DFT results

InGaZnO4 in a low-density amorphous state at 5.24 g/cm³, O atom (neighbours Ga at 1.86 Å (which has 4 O), Ga at 1.86 Å (4 O), In at 2.17 Å (5 O)), quenched sample no. 3, free of defects, convolved with a 1 eV broadening function, energies calibrated on the observed peak of ZnO
functional: r2SCAN with half a core hole
remark: such values missed their lab check; a learned potential made the glass
onset of the O K-edge absorption (where the cross-section reaches 0.25 Mb): 532.06 eV
centroid of the O K-edge absorption (over 528 to 548 eV): 538.96 eV
peak energy of the O K-edge absorption (1st of 3 peaks): 534.6 eV
peak energy of the O K-edge absorption (2nd of 3 peaks): 537.9 eV
peak energy of the O K-edge absorption (3rd of 3 peaks): 541.7 eV